{"compound": "tetragonal K5SrCaP3", "space_group": "I-4m2, No. 119", "method": "PBE", "remark": "doubtful: the cell and its end members may not have kept one structure", "mixing enthalpy with respect to I4/mmm K5Ca2P3 and I4/mmm K5Sr2P3 [meV per atom]": 5.366}